{"compound": "surface reaction Al(CH₃)₃Br* + ZrBr₃* → Al(CH₃)₂Br* + Zr(CH₃)Br₃* on Al-terminated D0_23-ZrAl₃(110)", "method": "harmonic transition-state theory on r2SCAN+rVV10//rev-vdW-DF2", "remark": "the same calculation in rev-vdW-DF2 missed its lab check on barriers; the saddle is only one stage's, and another may be higher; DFT didn't follow the whole path", "log10 of the forward rate constant in site⁻¹ s⁻¹ at 200 °C and unit coverages": 9.8, "log10 of the forward rate constant in site⁻¹ s⁻¹ at 300 °C and unit coverages": 10.1, "log10 of the forward rate constant in site⁻¹ s⁻¹ at 400 °C and unit coverages": 10.2, "log10 of the site-normalized backward rate constant in s⁻¹ at unit coverages, 300 °C": 1.1}
{"compound": "the reaction SiH3CH3* → CH3* + SiH3* on Si-terminated NbSi2(10-12) precovered with 9.1 Cl per nm²", "system": "1.53 nm² cell", "method": "harmonic transition-state theory on r2SCAN+rVV10//rev-vdW-DF2", "remark": "the same calculation in rev-vdW-DF2 missed its lab check on clean surfaces' barriers; the surface itself rearranges; an adsorbed state may be short-lived; the layer has a lower arrangement that the search missed; the layer rearranges into a lower form than its reference; the search may have missed a lower arrangement of the layer; may include a further rebuilding of the surface; only an estimate, as no saddle converged", "200 °C forward rate constant, log10(k/s⁻¹)": -4.6, "300 °C forward rate constant, log10(k/s⁻¹)": -2.1, "400 °C forward rate constant, log10(k/s⁻¹)": -0.4}
{"compound": "the reaction SiI3CH3* → SiI2CH3* + I* on Si-terminated Mo5Si3(110)", "method": "harmonic transition-state theory on RPBE//rev-vdW-DF2", "remark": "DFT didn't follow the whole path; the reactant is unbound in this method, so this means little", "200 °C forward rate constant, log10(k/s⁻¹)": 9.2, "300 °C forward rate constant, log10(k/s⁻¹)": 9.8, "400 °C forward rate constant, log10(k/s⁻¹)": 10.3}
{"compound": "Mo(cyclo[CCHCHCHCHCH])* → Mo* + cyclo[CCHCHCHCHCH]* on the Mo(321) surface bearing 7.2 C per nm²", "system": "1.11 nm² cell", "method": "harmonic transition-state theory on rev-vdW-DF2", "remark": "this method missed its lab check on clean surfaces' barriers; the surface itself rearranges; the layer rearranges into a higher form than its reference, and a lower one may exist; the barrier may be far too high, as the path may not begin at the reactant's lowest pose", "200 °C forward rate constant, log10(k/s⁻¹)": -6.1, "300 °C forward rate constant, log10(k/s⁻¹)": -2.6, "400 °C forward rate constant, log10(k/s⁻¹)": -0.2}